ScHf₂N₃(10-10) surface [P-3m1], 11.0 Å film / HSE06 hybrid DFT (remark: doubtful: it includes the strain energy of another functional's geometry) / surface energy 3.03 J m-2
K2NaBP2 [C2/m], Sr substituting for K (6-fold site), 1 in 12 / r2SCAN meta-GGA / cell spin magnetic moment 1 Bohr magnetons / largest atomic spin magnetic moment 0.052 Bohr magnetons